| Compound | Space group | System | Method | Remark | Result | measured |
|---|---|---|---|---|---|---|
| BaSrNBr | R3m | +2.4% uniaxial strain along [0001] | DFT-PBEsol | - | V/N 26.5 Å3/atom | - |
| Ag₃Li₃Ga₂ | P6̄m2 | - | MACE-MPA-0 (machine-learned potential) | without LO-TO splitting | top zone-centre optical mode 361 cm-1 | - |
| ScAlN₂ | C2/m | - | r2SCAN+D3(BJ) | - | enthalpy of formation -1.80 eV atom⁻¹ | - |
| BaNCTeCl | P21/m | -1.2% biaxial strain in the (100) plane | DFT-PBE | - | distance from C to its farthest first-shell neighbor 1.183 Å; (100) out-of-plane strain 0.900 % | - |
| CdGeI₄ | Pm | uniaxial strain ε = -0.75% along [010] | PBE+D3(BJ) | - | V/N 35.2 Å3/atom | - |
| Fe₂CoPd₅ | P4/mmm | +1.5% biaxial strain parallel to (100) | PET-OMat-S (machine-learned potential) | - | ΔE vs. the undeformed cell 5.744 meV atom⁻¹; average of the two in-plane principal stresses (tension taken as positive) 4.248 GPa | - |
| LaLuO3 | P3m1 | +1.5% uniaxial strain along [11-20] | DFT-PBEsol | - | V/N 14.1 Å3/atom | - |
| YScBN3 | Imm2 | - | DFT-PBEsol | - | enthalpy of formation -0.94 eV atom⁻¹ | - |
| BiSb₃S₆ | - | 2D sheet, +2% in-plane uniaxial strain perpendicular to the shortest lattice vector | PBE0@PBE | - | calculated E_gap 2.98 eV | - |
| YSc₂Al₃N₆ | C2/m | +2% biaxial strain parallel to (001) | DFT-PBEsol | - | lowest zone-center optical phonon frequency (negative if imaginary) -157.5 cm-1; average ε_∞ 8.103; mean long-wavelength refractive index 2.846 | - |
| AgAlPt₃O₈ | R3m | +1% biaxial strain parallel to (0001) | DFT-PBEsol | - | ΔE vs. the undeformed cell 2.023 meV atom⁻¹; average of the two in-plane principal stresses (tension taken as positive) 2.971 GPa | - |
| ReSSe | P6₃mc | - | PBE+D3(BJ) | - | ρ_calc 9.207 g/cc; average nearest-neighbour interatomic distance 2.434 Å; lattice constant a 3.135 Å; lattice parameter c 12.60 Å; average of the 6 shortest interatomic distances from the Re site 2.470 Å | - |
| HfTiO4 | I-4m2 | +1.2% biaxial strain in the (001) plane | DFT-r2SCAN | - | calculated minimum vertical band gap 2.901 eV | - |
| MoReTe4 | C2/m | +2.4% uniaxial strain along [010], other dimensions held | optB88-vdW | - | calculated E_gap 0.00 eV | - |
| MnZnO₂ | Pmc2₁ | -2% biaxial strain parallel to (001) | DFT-PBE | doubtful | mean density of states in a window of roughly ±0.2 eV centred on E_F 0.064 states/eV per atom; spin polarisation of the electronic states near the Fermi level 74.82 % | - |
| smithsonite (ZnCO3) | R-3c | - | PBE+U | - | calculated E_gap 3.74 eV | - |
| AlGa4BN6 | P3m1 | - | DFT-PBEsol | - | conduction-band effective mass 0.26 m_0 | - |
| In₅Ga₃ | Pmmm | - | DFT-PBEsol | - | V/N 22.7 Å3/atom | - |
| KCo2Hg9 | P6/mmm | - | DFT-PBE | - | mean density of states in a window of roughly ±0.4 eV centred on E_F 0.727 states/eV per atom; spin polarisation of the electronic states near the Fermi level -47.03 %; maximum local spin moment 1.311 μB | - |
| WMoO₆ | P4mm | +2% (001) biaxial strain, out-of-plane dimension fixed | DFT-PBE | - | ΔE vs. the undeformed cell 15.57 meV atom⁻¹; average of the two in-plane principal stresses (tension taken as positive) 8.741 GPa | - |
| Ge₃Si₅ | Pm | uniaxial strain ε = -1.6% along [100] | GFN1-xTB (tight binding) | - | ΔE vs. the undeformed cell 2.100 meV atom⁻¹; uniaxial stress σ (positive in tension) -1.829 GPa | - |
| Ru₃Cu₃Al₂ | R3̄m | - | DFT-r2SCAN | - | net magnetic moment μ 0.37 Bohr magnetons per atom | - |
| In₃ScO₆ | R3̄ | R3̄ ordering, 50% unlike pairs | DFT (LDA) | doubtful: it includes the strain energy of another functional's geometry | enthalpy of formation -2.41 eV atom⁻¹ | - |
| VFe₃N | P4/mmm | - | MACE-MPA-0 (machine-learned potential) | - | enthalpy of formation -0.19 eV atom⁻¹ | - |
| HfTiCl8 | P2 | +1.5% uniaxial strain along [001] | DFT-HSE06 | - | calculated minimum vertical band gap 3.708 eV | - |
| sodium oxide | Pnma | uniaxial strain ε = +3% along [100] | DFT-r2SCAN | - | conduction-band effective mass 0.34 m_0 | - |
| lithium aluminum disulfide | R3m | lattice fixed to that of LiAlSe₂ | GW (G₀W₀@PBE) | - | calculated E_gap 2.94 eV | - |
| α-tin monosulfide | - | uniaxial strain ε = +1% along [001] | rev-vdW-DF2 | - | directionally averaged hole effective mass (harmonic mean) 0.309 m_0; ΔE vs. the undeformed cell 0.149 meV atom⁻¹; uniaxial stress σ (positive in tension) 0.231 GPa | unstrained SnS (orthorhombic, Pnma): hole mass = 0.95 m_e (density-of-states) |
| NaDyS₂ | R3̄m | - | DFT-PBE | - | enthalpy of formation -1.79 eV atom⁻¹ | - |
| VIrSi₂ | Pmc2₁ | -2% biaxial strain parallel to (001) | DFT-r2SCAN | - | distance from Si to its farthest first-shell neighbor 2.654 Å; (001) out-of-plane strain 2.648 % | - |
| InGa3Al2P6 | P3m1 | - | TPSS | - | conduction-band effective mass 0.18 m_0 | - |
| Sr₂Mn₂O₅ | Pbam | - | DFT (LDA) | not the ground state; doubtful: it includes the strain energy of another functional's geometry | enthalpy of formation -2.73 eV atom⁻¹ | - |